Compound  System  Method  Result
neutral Rh atom interacting with a neutral Pb atom in vacuum  energetically lowest electronic state obtained  scalar-relativistic r2SCAN  relative energy E_rel of the second-lowest vs. the lowest electronic configuration found at 1.4 Å 0.10 eV; relative energy E_rel of the second-lowest vs. the lowest electronic configuration found at 1.5 Å 0.47 eV; relative energy E_rel of the second-lowest vs. the lowest electronic configuration found at 1.6 Å 0.83 eV; relative energy E_rel of the second-lowest vs. the lowest electronic configuration found at 2 Å 0.49 eV; relative energy E_rel of the second-lowest vs. the lowest electronic configuration found at 2.2 Å 0.16 eV; relative energy E_rel of the second-lowest vs. the lowest electronic configuration found at 2.4 Å 0.02 eV
neutral Nb atom interacting with a neutral Re atom in vacuum  energetically lowest electronic state obtained  scalar-relativistic r2SCAN  relative energy E_rel of the second-lowest vs. the lowest electronic configuration found at 0.4 Å 0.26 eV; relative energy E_rel of the second-lowest vs. the lowest electronic configuration found at 0.45 Å 0.08 eV; relative energy E_rel of the second-lowest vs. the lowest electronic configuration found at 0.5 Å 0.42 eV; relative energy E_rel of the second-lowest vs. the lowest electronic configuration found at 0.6 Å 0.01 eV; relative energy E_rel of the second-lowest vs. the lowest electronic configuration found at 0.7 Å 0.21 eV; relative energy E_rel of the second-lowest vs. the lowest electronic configuration found at 0.8 Å 0.16 eV
neutral He atom interacting with a neutral La atom in vacuum  energetically lowest electronic state obtained  scalar-relativistic r2SCAN  relative energy E_rel of the second-lowest vs. the lowest electronic configuration found at 2.6 Å 0.02 eV; relative energy E_rel of the second-lowest vs. the lowest electronic configuration found at 2.8 Å 0.03 eV; relative energy E_rel of the second-lowest vs. the lowest electronic configuration found at 3 Å 0.03 eV; relative energy E_rel of the second-lowest vs. the lowest electronic configuration found at 3.25 Å 0.03 eV
neutral Mo atom interacting with a neutral Pt atom in vacuum  energetically lowest electronic state obtained  scalar-relativistic r2SCAN  relative energy E_rel of the second-lowest vs. the lowest electronic configuration found at 0.9 Å 0.30 eV; relative energy E_rel of the second-lowest vs. the lowest electronic configuration found at 1 Å 0.46 eV; relative energy E_rel of the second-lowest vs. the lowest electronic configuration found at 1.1 Å 0.18 eV; relative energy E_rel of the second-lowest vs. the lowest electronic configuration found at 1.2 Å 0.16 eV; relative energy E_rel of the second-lowest vs. the lowest electronic configuration found at 1.3 Å 0.13 eV; relative energy E_rel of the second-lowest vs. the lowest electronic configuration found at 1.4 Å 0.20 eV